Computed values

InGa5Te3Se3 (space group Cm), -1% uniaxial strain along [010] / r2SCAN+D3(BJ) / strain energy Es 0.632 meV/atom / tension-positive uniaxial stress -0.723 GPa
MgBePb₂As₄ (space group I4̄) / SOGGA11 / formation energy per atom -0.09 eV atom⁻¹
BaMo₂O₄ (space group Cmcm) / DFT (PBEsol) / volume per atom 12.2 Å³ per atom
Ca₃Sn₂GeTe₆ (space group P1) / optB88-vdW (remark: doubtful) / electron band mass 0.24 m0